hcp iridium by HSE06 (remark: doubtful) -> average band velocity magnitude at EF 7.158 10⁵ m/s
MoIr5 [Cmmm], at 8 GPa by GAM -> density of states within about 0.2 eV of the Fermi energy 0.760 states/eV per atom
Sc₂HfInC [P4/mmm, tetragonal] by HSE06 -> density of states within about 0.2 eV of the Fermi energy 0.323 states/eV per atom
Ba₂FeTaO₆ (barium iron tantalate) [Fm-3m, cubic] by TASK (remark: not the ground state) -> net magnetic moment μ 0.50 Bohr magnetons per atom
BaMgZnGa₂ [I-4m2, tetragonal], uniaxially strained by +2% along [110], zero transverse strain by MACE-MPA-0 (machine-learned potential) -> frequency of the lowest Γ-point optical mode (negative values denote imaginary frequencies) 65.50 cm⁻¹
ordered Ag₃AuTe₀.₅Se₁.₅ [R3, rhombohedral] by HSE06 -> E_f -0.15 eV atom⁻¹
HfCrC [P3m1] by HSE06 -> calculated E_gap 0.00 eV
BaSrCaFeO₅ [Imm2, orthorhombic] by HSE06 -> E_f -2.36 eV atom⁻¹
Ba₂SH₂ [P-3m1, trigonal] by r²SCAN (remark: without LO-TO splitting) -> highest optical phonon frequency at Γ 756 cm⁻¹
LiBeP [F-43m, cubic] by GW (G0W0 from HSE06) -> calculated E_gap 2.18 eV
Co (cobalt) [R-3m, rhombohedral] by r²SCAN -> density of states within about 0.2 eV of the Fermi energy 0.830 states/eV per atom, average band velocity magnitude at EF 3.704 10⁵ m/s, spin polarization ratio near the Fermi energy -69.29 %, largest atomic spin magnetic moment 1.882 μ_B; vs measured: Co (phase not stated): ordered moment 1.71 μB (for Co, spin moment, 3d plus 4s, neutron diffraction)
ordered Hf₀.₇₅Zr₀.₂₅ [Pmm2, orthorhombic], same cell size and shape as Sc₃Zr by optB88-vdW -> density of states within about 0.2 eV of the Fermi energy 0.896 states/eV per atom, average band velocity magnitude at EF 3.257 10⁵ m/s